DFT results

Q: What does r2SCAN+rVV10 give for elpasolite Cs2LiYCl6 (Fm-3m)?
A: The mean Bader charge on cesium atoms is 0.87 e, the mean Bader charge on lithium atoms is 0.92 e, the mean Bader charge on yttrium atoms is 2.17 e and the mean Bader charge on chlorine atoms is -0.81 e.

Q: What does DFT (r2SCAN) give for intermetallic NbNi9Sn2 (P4/mmm)?
A: The R(450 nm) is 56 %, the R(550 nm) is 59 %, the R(633 nm) is 63 % and the R(650 nm) is 64 %.

Task: estimate the DFT (r2SCAN) result for Sc3NiGa3Sn2 (P-62m).
Answer: DOS at the Fermi level 0.59 per eV per atom

Task: estimate the r2SCAN+rVV10 result for C4H6CdClN2O4P (P-1).
Answer: number of electrons in occupied 2p states per O atom 5.0, occupied O 2p band centre relative to the VBM -3.00 eV, number of electrons in occupied 2p states per N atom 3.6, occupied N 2p band centre relative to the VBM -4.39 eV, number of electrons in occupied 1s states per H atom 0.5 and occupied H 1s band centre relative to the VBM -6.20 eV

Q: What does DFT (r2SCAN) give for intermetallic Ga4Bi (Imma)?
A: The C_abs/V of a small sphere in water (400–700 nm) is 4.3 μm²/μm³ and the C_abs/V of a small sphere in water (700–1350 nm) is 1.4 μm²/μm³.

Q: What does r2SCAN+U+rVV10 give for Mn2ZrF8·6H2O (C2/c)?
A: The calculated energy gap is 4.23 eV.

Q: What does DFT (r2SCAN) give for yttrium iridium oxide (YIrO4) (P21/c)?
A: The principal EFG component Vzz at the Y site is 8.01 ×10²¹ V/m² and the quadrupole asymmetry parameter for yttrium is 0.82.

Q: What does DFT (r2SCAN) give for RbTeF5 (Pnma)?
A: The G is 8.7 GPa, the Young's modulus (Y) is 22.1 GPa, the Poisson ratio is 0.28, the mass density is 4.12 g cm⁻³, the bulk modulus of elasticity is 16.2 GPa and the universal anisotropy is 0.42.